DFT results

We ran r²SCAN+rVV10 on Na2BaMgPNO8 (space group No. 143) (remark: doubtful: it includes the strain energy of another functional's geometry) and found that its ΔE_mix vs. P-3 Na2BaMgP2O8 and P-3 Na2BaMgN2O8 is 5.052 meV atom⁻¹.